| compound | space group | case | theory | remark | formation energy [eV] |
|---|---|---|---|---|---|
| CoCu₂Al₄ | R-3m, No. 166 | neutral cobalt-on-copper antisite defect (Co_Cu), supercell size: 28 atoms, reference: pure elements | AM05 | doubtful: it includes the strain energy of another functional's geometry | -0.34 |
| La2Rh3GaSi4 | P-4m2 | neutral Si vacancy (site 3 of 3), 30-atom cell, from the pure elements | MACE-MPA-0 (machine-learned potential) | - | 1.87 |